First-principles data

Q: What does r2SCAN give for Pd4PtAg4 in I4/mmm?
A: The volume is 15.9 Å3/atom.

Task: estimate the r2SCAN result for HfTaCd in P4/nmm (at the lattice parameters of HfTaAg).
Answer: c-axis resistivity scaling figure of merit (ρ_0λ) 26.46 10⁻¹⁶ Ω m²